Simulation summary

Ca2Ru3RhSi4 in P-4m2 by r2SCAN -> average volume of calcium atoms by Bader partitioning 12.8 Å3, average volume of ruthenium atoms by Bader partitioning 20.5 Å3, average volume of rhodium atoms by Bader partitioning 20.5 Å3, average volume of silicon atoms by Bader partitioning 15.1 Å3
NpYb2O6 in P42/mnm, No. 136 by r2SCAN+U -> average volume of ytterbium atoms by Bader partitioning 12.4 Å3, average volume of neptunium atoms by Bader partitioning 14.1 Å3, average volume of oxygen atoms by Bader partitioning 14.7 Å3
VMn2Sr3O9 in P2/c, No. 13 by r2SCAN+U -> average volume of strontium atoms by Bader partitioning 15.0 Å3, average volume of manganese atoms by Bader partitioning 6.9 Å3, average volume of vanadium atoms by Bader partitioning 6.2 Å3, average volume of oxygen atoms by Bader partitioning 11.8 Å3
C18H10Cl8CuF4N2S2 in P-1, No. 2 by r2SCAN+rVV10 -> average volume of nitrogen atoms by Bader partitioning 12.1 Å3, average volume of hydrogen atoms by Bader partitioning 6.0 Å3, average volume of copper atoms by Bader partitioning 12.6 Å3, average volume of carbon atoms by Bader partitioning 9.6 Å3, average volume of sulfur atoms by Bader partitioning 24.0 Å3, average volume of chlorine atoms by Bader partitioning 29.9 Å3